DFT results

ScInS2 (space group P63/mmc) | HSE06 | theoretical electronic band gap 0.94 eV
TaRhCu2Ni2 (space group Imm2) | MACE-MPA-0 (machine-learned potential) | G_VRH 91.00 GPa | Young's modulus (Voigt–Reuss–Hill average) 238.5 GPa | maximum phonon frequency at Γ (simulation cell) 363.8 1/cm | mixing energy relative to TaRhNi₄ and TaRhCu₄ in the F4̄3m structure 8.595 meV per atom | νH 0.310 | longitudinal sound velocity vl (polycrystalline) 5.336 km s⁻¹
Ta₁₁Mo₅ (space group Pm, #6), neutral Ta vacancy (V_Ta) (site 5 of 8), 32-atom supercell | r²SCAN+SOC | near-Fermi-level density of states (DOS, window half-width ≈ 0.4 eV) 0.936 states/eV per atom
Cu₄Al (space group P2₁/m, #11), (0 0 1) surface plane, 12.7 Å slab | LDA | near-Fermi-level density of states (DOS, window half-width ≈ 0.2 eV) 0.359 states/eV per atom